DFT-r2SCAN run on Mg-substituted polar orthorhombic Hf0.5Zr0.5O2 with Mg on 3.12% of cation sites and 1.56% of the O sites vacant to compensate it, lattice-matched to the polar phase's (111) plane under -2% biaxial strain, own minimum-energy orientation, cation disorder from a single Zr16Hf15MgO63 SQS (remark: not checked against measurements) finished: shortest cell edge in the pseudocubic setting = 5.024 Å, median of the three pseudocubic lattice parameters = 5.057 Å, longest cell edge in the pseudocubic setting = 5.211 Å
HSE06 on r2SCAN geometries run on reduced-density amorphous InGaZnO4 (ρ = 5.24 g cm⁻³), Ga atom (bonded to 4 O; 3.85 Å from the defect) at interstitial H (charge -1; as a hydroxyl; nearest metals Ga at 2.3 Å, Zn at 2.6 Å, Ga at 2.7 Å, Ga at 3.0 Å and In at 3.6 Å) (remark: such values missed their lab check; a learned potential made the glass; metals trap two of the electrons, and in HSE06 such forms are almost never as stable as charge +1) finished: ⁷¹Ga C_Q = -13.0 MHz
r2SCAN+rVV10 run on zinc- and tantalum-codoped wurtzite GaN, with 8.33% and 4.17% of cation sites occupied, respectively, cell relaxed to zero stress, single Ga42Zn4Ta2N48 SQS, all units switched together via the layered hexagonal phase (remark: this method missed its lab check; real films switch at far lower fields) finished: intrinsic E_c from the steepest slope of the path (forward) = 33.9 MV/cm, E_c,int from the path's maximum slope, backward direction = 34.8 MV/cm
HSE06 + Boltzmann transport with a constant mean free path run on cubic SrNbO3, cell and coordinates from the r²SCAN meta-GGA (remark: not checked against measurements) finished: orbital magnetoresistance with the field perpendicular to the current (three-axis average, field × mean free path = 100 T nm) = 0.39 %, orbital magnetoresistance with the field perpendicular to the current (three-axis average, field × mean free path = 1000 T nm) = 12 %, longitudinal Lorentz-force magnetoresistance Δρ/ρ_0 (three-axis mean, B × mean free path = 100 T nm) = 0.15 %, longitudinal Lorentz-force magnetoresistance Δρ/ρ_0 (three-axis mean, B × mean free path = 1000 T nm) = 2.1 %
B2GP-PLYP-D3(BJ)//ωB97X-D3(BJ) run on loss of F⁻ from WFCl2 on gas-phase electron attachment to leave neutral WCl2 (remark: not checked against measurements; a ground state's spin is unsure) finished: 0 K thermochemical threshold energy = 2.40 eV
r2SCAN+rVV10 run on isolated slab of 8 cation layers cleaved from bulk α-Ga2O3 (corundum, R-3c) along the (01-12) plane, indices defined for lattice constants 5.0, 5.0, 13.4 Å, nothing adsorbed (remark: not checked against measurements) finished: average metal–oxygen bond distance for surface O bonded to 3 cations = 1.94 Å, mean Bader charge of 3-coordinate oxygen at the surface = -1.26 e, average metal–oxygen bond distance for surface O bonded to 4 cations = 2.02 Å, mean Bader charge of 4-coordinate oxygen at the surface = -1.29 e
scalar-relativistic r2SCAN run on isolated neutral La–Ta atom pair, lowest electronic state found, positive when Ta carries the partial positive charge finished: dipole moment at R = 1.5 Å = -1.42 D, dipole moment at R = 1.6 Å = -1.35 D, dipole moment at R = 1.8 Å = -1.76 D, dipole moment at R = 2 Å = -5.14 D, dipole moment at R = 2.2 Å = -5.03 D
DD-r2SCAN run on theta-Al2O3, N-for-O substitution, lowest-energy structure taken separately for each charge (remark: not checked against measurements) finished: lowest principal elastic dipole moment at charge -1 and E_F = E_v (positive sign: defect expands the lattice) = 3.6 eV, elastic dipole P_mid (intermediate eigenvalue, positive for outward expansion of the crystal), charge -1, E_F = VBM = 4.8 eV, largest principal elastic dipole component, q = -1, Fermi level referenced to and set at the VBM (positive sign for lattice dilation) = 5.8 eV
DFT-r2SCAN run on amorphous oxide with a metal composition of In:Ga:Zn = 4:2:3, O atom (bonded to 1 In, 1 Ga and 2 Zn; 2.91 Å from the defect) at an O vacancy (charge 0; the missing O was bonded to 1 In, 1 Ga and 1 Zn; nearest metals Ga at 1.6 Å, Zn at 1.7 Å, In at 2.3 Å, In at 3.0 Å and Zn at 3.1 Å) (remark: not checked against measurements; a learned potential made the glass; with the core hole its sign may differ) finished: O 1s binding energy shift without final-state effects, relative to the O average in the defect-free film = -0.02 eV, initial-state O 1s core-level shift (CLS) from the same atom's binding energy in the pristine structure = -0.18 eV
r2SCAN+rVV10 run on rutile cell of 8 TiO2 formula units in which 1 Ga and 1 Ta occupy Ti sites, most stable of the configurations tested, unstressed, monoclinic Cm (remark: not checked against measurements) finished: greatest distance of any O atom from its ideal site = 0.03 Å
DFT-PBEsol run on β-Si3N4(0001) surface terminated with 6.0 NH2 and 6.0 NH per nm², band of the umbrella of CH3 bonded to O (3 modes per cell) at the reacting site after the step N-H* + Hf(OMe)4 → N-Hf(OMe)3* + MeOH, 1.5 nm² surface cell (remark: such values missed their lab check in r2SCAN+rVV10; the product may have lower forms) finished: intensity-weighted average harmonic wavenumber = 1393 cm⁻¹
optB88-vdW//rev-vdW-DF2 run on reaction RuCp(CO)* → Ru(CO)* + (Cp)* on Ru(10-11) (remark: the same calculation in rev-vdW-DF2 missed its lab check; DFT didn't follow the whole path) finished: barrier height from the adsorbed reactant to the transition state = 1.09 eV